- ScInN2 (space group P3m1), -1.5% biaxial strain in the (0001) plane: GW (G₀W₀@PBE) theoretical band gap 2.18 eV